DFT results

Zn6SeS5 (P31m, trigonal) was studied in r2SCAN+D3(BJ), where its enthalpy of mixing ΔH_mix from the P63mc end members ZnS and ZnSe equals 3.513 meV/atom.